According to r2SCAN, Al<sub>4</sub>CaO<sub>8</sub>Sr (space group Imm2) has a lattice constant a of 7.990 Å, a lattice constant b of 8.927 Å and a lattice constant c of 4.985 Å.